DFT results

r2SCAN gives beta-dimolybdenum nitride a mass density of 9.53 g/cm^3, an energy above the lowest-energy combination of other phases of 44 meV atom⁻¹, a cohesion energy of 5.67 eV atom⁻¹ and a N(E_F) of 0.68 per eV per atom. As measured, it has a density of 9.3 g/cm³ (β, tetragonal).
r2SCAN gives Pd4Y (Imma, No. 74) a mass density of 10.04 g/cm^3, an energy above the lowest-energy combination of other phases of 35 meV atom⁻¹, a cohesion energy of 4.77 eV atom⁻¹ and a N(E_F) of 0.51 per eV per atom.
r2SCAN predicts that PdRe2Ti3 (P4/mmm, No. 123) has a mass density of 11.32 g/cm^3, an energy above the lowest-energy combination of other phases of -13 meV atom⁻¹, a cohesion energy of 6.10 eV atom⁻¹ and a N(E_F) of 0.38 per eV per atom.
r2SCAN+rVV10 gives ZrCu2Sr2S5 (C2/m, No. 12) a mass density of 4.52 g/cm^3, an energy above the lowest-energy combination of other phases of -42 meV atom⁻¹ and a cohesion energy of 5.02 eV atom⁻¹.
r2SCAN+rVV10 gives SbPO4 (P21/m) a mass density of 4.46 g/cm^3, an energy above the lowest-energy combination of other phases of -73 meV atom⁻¹ and a cohesion energy of 5.02 eV atom⁻¹. In the lab, it shows a density of 4.45 g/cm³ (X-ray density).
r2SCAN gives Al3YGe3 (Cmc21, No. 36) a mass density of 4.25 g/cm^3, an energy above the lowest-energy combination of other phases of -5 meV atom⁻¹, a cohesion energy of 4.14 eV atom⁻¹ and a N(E_F) of 0.12 per eV per atom.
r2SCAN predicts that NaMgScWO6 (P21) has a mass density of 5.73 g/cm^3, an energy above the lowest-energy combination of other phases of 21 meV atom⁻¹ and a cohesion energy of 6.04 eV atom⁻¹.
r2SCAN+rVV10 predicts that Y3InTe2 (C2/m) has a mass density of 5.98 g/cm^3, an energy above the lowest-energy combination of other phases of 37 meV atom⁻¹, a cohesion energy of 4.70 eV atom⁻¹ and a N(E_F) of 0.28 per eV per atom.
rev-vdW-DF2 predicts that Ba3PbCl4F4 (P4mm) has a mass density of 5.16 g/cm^3 and an energy above the lowest-energy combination of other phases of 5 meV atom⁻¹.
r2SCAN gives NiZnSi2O6 (C2/c, No. 15) a mass density of 4.28 g/cm^3, an energy above the lowest-energy combination of other phases of 17 meV atom⁻¹ and a cohesion energy of 5.62 eV atom⁻¹.
r2SCAN+rVV10 predicts that Zr3Ba4S10 (P21/c, No. 14) has a mass density of 4.28 g/cm^3, an energy above the lowest-energy combination of other phases of 0 meV atom⁻¹ and a cohesion energy of 5.57 eV atom⁻¹.
r2SCAN predicts that Y11Tm5O24 (P1, No. 1) has a mass density of 6.26 g/cm^3 and an energy above the lowest-energy combination of other phases of 3 meV atom⁻¹.